Calculated properties

the reaction IrO(Cp)* → IrO* + (Cp)* on Ir(211)
functional: harmonic transition-state theory on rev-vdW-DF2
remark: this method missed its lab check on barriers; no saddle, as the path falls straight to the products
decadic logarithm of the forward rate coefficient in s⁻¹ at 200 °C: 13.0
decadic logarithm of the forward rate coefficient in s⁻¹ at 300 °C: 13.1
decadic logarithm of the forward rate coefficient in s⁻¹ at 400 °C: 13.1
common logarithm of the rate constant of the back reaction in s⁻¹ per site, at 300 °C and unit coverages: 3.9

dissociation of CH2CH* into C2H2* and H* on N-terminated ε-TaN(10-11)
functional: harmonic transition-state theory on rev-vdW-DF2
remark: this method missed its lab check on barriers; the barrier may be too low, as DFT didn't follow the whole path
decadic logarithm of the forward rate coefficient in s⁻¹ at 200 °C: 9.9
decadic logarithm of the forward rate coefficient in s⁻¹ at 300 °C: 10.6
decadic logarithm of the forward rate coefficient in s⁻¹ at 400 °C: 11.0
common logarithm of the rate constant of the back reaction in s⁻¹ per site, at 300 °C and unit coverages: 2.1

CH3CC(a) → CH3C(a) + C(a) on the ruthenium (10-11) surface
functional: harmonic transition-state theory on optB88-vdW//rev-vdW-DF2
remark: the same calculation in rev-vdW-DF2 missed its lab check on barriers
decadic logarithm of the forward rate coefficient in s⁻¹ at 200 °C: 6.4
decadic logarithm of the forward rate coefficient in s⁻¹ at 300 °C: 7.6
decadic logarithm of the forward rate coefficient in s⁻¹ at 400 °C: 8.5
common logarithm of the rate constant of the back reaction in s⁻¹ per site, at 300 °C and unit coverages: 0.4

COOH* dissociation to CO2* + H* at the (111) surface of rhodium
functional: harmonic transition-state theory on optB88-vdW//rev-vdW-DF2
remark: the same calculation in rev-vdW-DF2 missed its lab check on barriers
decadic logarithm of the forward rate coefficient in s⁻¹ at 200 °C: 4.7
decadic logarithm of the forward rate coefficient in s⁻¹ at 300 °C: 6.2
decadic logarithm of the forward rate coefficient in s⁻¹ at 400 °C: 7.2
common logarithm of the rate constant of the back reaction in s⁻¹ per site, at 300 °C and unit coverages: 3.7

CHCHC(O)CHCHC* dissociation to CCHCHC(O)CHC* + H* at the (110) surface of molybdenum
functional: harmonic transition-state theory on r²SCAN+rVV10//rev-vdW-DF2
remark: the same calculation in rev-vdW-DF2 missed its lab check on barriers
decadic logarithm of the forward rate coefficient in s⁻¹ at 200 °C: 6.5
decadic logarithm of the forward rate coefficient in s⁻¹ at 300 °C: 7.7
decadic logarithm of the forward rate coefficient in s⁻¹ at 400 °C: 8.5
common logarithm of the rate constant of the back reaction in s⁻¹ per site, at 300 °C and unit coverages: 4.5